Calculated properties

F at the Σ11 (113)[1-10] symmetric tilt grain boundary in fcc Al, substituting for Al, 7.56 solute atoms per nm²; DFT-r2SCAN (remark: the solute changed the boundary's structure); d_min(F-Al): 1.81 Å; expansion normal to the boundary relative to the clean boundary: -0.09 Å